Computed values

Task: estimate the r2SCAN+rVV10 result for pentakis(dimethylamido)tantalum adsorbed on a full inhibitor layer of acetic acid (bound by AcOH + OH* → C2H3O2* + H2O; 3.4 per nm²) on a-SiO2 with an OH site density of 4.1 sites/nm² (1.45 nm² cell) (remark: not checked against measurements; one patch of a glass that a learned potential made; the slab has a lower form).
Answer: adsorption energy of the intact molecule, negative when bound -0.79 eV